1. Hf5Al2N3 (R-3m), Co substituting for Al, 1 in 8: r²SCAN average DOS within approximately ±0.4 eV of the Fermi level 0.336 states/eV per atom, spin polarization near EF 2.77 %, total magnetic moment per cell 2.267 μB, largest local magnetic moment (spin contribution) 1.997 μB
2. NiErC₂ (Amm2, #38): PBEsol+DMFT largest persistent d-electron local moment in the paramagnet 0.029 μB, largest instantaneous d-shell moment m_inst 1.060 μB, quasiparticle mass enhancement 1.075
3. InMg₈ (I4/mmm, #139), neutral magnesium-site vacancy (VMg) (next to 2 In and 10 Mg), 27-atom cell, Mg-rich: HSE06 (remark: doubtful: it includes the strain energy of another functional's geometry) formation energy E_f 0.83 eV
4. In₅CoLa (P4/mmm, #123), neutral antisite lanthanum on the indium sublattice (LaIn) (12-fold site), 28-atom cell, from the pure elements: OFR2 (remark: doubtful: it includes the strain energy of another functional's geometry) formation energy E_f 0.92 eV
5. Co₃Rh (P6₃/mmc, #194), neutral hydrogen at an interstitial site (Hᵢ), 24-atom cell: HSE06 (remark: doubtful: the cells may be in different spin or electronic states, so their differences needn't come from the stated change) average DOS within approximately ±0.4 eV of the Fermi level 0.347 states/eV per atom, spin polarization near EF -41.50 %, total magnetic moment per cell 41.28 μB, largest local magnetic moment (spin contribution) 2.228 μB
6. Al₄AuPdY₂ (Amm2, #38), neutral antisite yttrium on the aluminum sublattice (YAl) (5-fold site), 32-atom cell, from the pure elements: MS-PBEl (remark: doubtful: it includes the strain energy of another functional's geometry) formation energy E_f 1.80 eV
7. GaCuAu₄ (0 1 0) (Cmmm, #65), 10.9 Å film: HISS+SOC (remark: doubtful: it includes the strain energy of another functional's geometry) γ_surf 0.95 J m-2
8. omega-phase titanium, lanthanum at a substitutional site (LaTi) (14-fold site), 11.1% La: GGA-PBEsol average DOS within approximately ±0.4 eV of the Fermi level 1.373 states/eV per atom